Compound  Symmetry  Method  Work function [eV]
(110)-oriented BeIr$_2$Si surface  #225  r2SCAN  5.33